{"formula": "potassium thulium sulfide KTmS2", "sg": "R-3m", "xc": "r²SCAN", "K 3p PDOS per atom integrated over occupied states": 6.0, "centre of gravity of the occupied K 3p states with respect to the top of the valence band [eV]": -12.91, "Tm 5d PDOS per atom integrated over occupied states": 1.8, "S 3p PDOS per atom integrated over occupied states": 4.9, "centre of gravity of the occupied S 3p states with respect to the top of the valence band [eV]": -1.54}
{"formula": "scandium gallium aluminum sulfide ScGa2AlS6", "sg": "C2/c", "xc": "HSE06", "computed E_gap [eV]": 2.31}
{"formula": "strontium cobalt fluoride SrCoF5", "sg": "C2/c", "xc": "r²SCAN+U", "mean net atomic charge of Sr from Bader analysis [e]": 1.75, "mean net atomic charge of Co from Bader analysis [e]": 2.01, "mean net atomic charge of F from Bader analysis [e]": -0.75}
{"formula": "Mn6N", "sg": "C2/m", "xc": "r²SCAN", "net magnetic moment μ [μB per atom]": 0.00}
{"formula": "NbW4Mo", "sg": "C2/m", "xc": "r²SCAN", "enthalpy of formation [eV atom⁻¹]": -0.05}
{"formula": "cobalt fluoride CoF3", "sg": "C2/m", "xc": "HSE06", "computed E_gap [eV]": 4.20}
{"formula": "Y4ZrZn5", "sg": "P4/mmm", "xc": "r²SCAN", "maximum ρλ over the transport axes [×10⁻¹⁶ Ω m²]": 19.5}
{"formula": "sodium thallium silver bromide Na2TlAg3Br6", "sg": "C2/m", "xc": "r²SCAN+rVV10", "average atomic basin volume of sodium from Bader analysis [Å³]": 9.9, "average atomic basin volume of thallium from Bader analysis [Å³]": 29.0, "average atomic basin volume of silver from Bader analysis [Å³]": 20.5, "average atomic basin volume of bromine from Bader analysis [Å³]": 34.1}
{"formula": "chromium chloride CrCl3", "sg": "C2/m", "xc": "r²SCAN+U+rVV10", "Cr 3d PDOS per atom integrated over occupied states": 4.5, "centre of gravity of the occupied Cr 3d states with respect to the top of the valence band [eV]": -2.23, "Cl 3p PDOS per atom integrated over occupied states": 5.4, "centre of gravity of the occupied Cl 3p states with respect to the top of the valence band [eV]": -2.28}
{"formula": "CaCuScSe3", "sg": "P21/m", "xc": "GW (G0W0@r²SCAN)", "renormalisation factor Z at the valence-band maximum": 0.73, "spectral weight of the quasiparticle peak at the CBM": 0.75}
{"formula": "CuGaGe13Si17", "sg": "Pm", "xc": "r²SCAN", "average atomic basin volume of copper from Bader analysis [Å³]": 18.4, "average atomic basin volume of gallium from Bader analysis [Å³]": 18.9, "average atomic basin volume of germanium from Bader analysis [Å³]": 22.8, "average atomic basin volume of silicon from Bader analysis [Å³]": 20.0}
{"formula": "hafnium ruthenium boride HfRuB4", "sg": "Cmmm", "xc": "r²SCAN", "mean net atomic charge of Hf from Bader analysis [e]": 1.99, "mean net atomic charge of Ru from Bader analysis [e]": -0.08, "mean net atomic charge of B from Bader analysis [e]": -0.48}
{"formula": "Ba2Sn3Bi4 intermetallic", "sg": "P-1", "xc": "r²SCAN+rVV10", "11 component of the elastic stiffness tensor in Voigt notation [GPa]": 67.3, "12 component of the elastic stiffness tensor in Voigt notation [GPa]": 31.6, "13 component of the elastic stiffness tensor in Voigt notation [GPa]": 25.5, "22 component of the elastic stiffness tensor in Voigt notation [GPa]": 63.3, "23 component of the elastic stiffness tensor in Voigt notation [GPa]": 26.6, "33 component of the elastic stiffness tensor in Voigt notation [GPa]": 39.3}
{"formula": "Ta3Cr8Al intermetallic", "sg": "P3m1", "xc": "r²SCAN", "density of states at the Fermi energy including spin-orbit interaction [per eV per atom]": 0.51, "cohesion energy calculated with SO coupling [eV atom⁻¹]": 4.43}
{"formula": "In2Ga3Bi intermetallic", "sg": "C2/m", "xc": "r²SCAN", "remark": "elastically unstable", "46 component of the elastic stiffness tensor in Voigt notation [GPa]": -1.3}
{"formula": "PtGeS", "sg": "P213", "xc": "r²SCAN", "average atomic basin volume of platinum from Bader analysis [Å³]": 19.3, "average atomic basin volume of germanium from Bader analysis [Å³]": 14.0, "average atomic basin volume of sulfur from Bader analysis [Å³]": 18.0}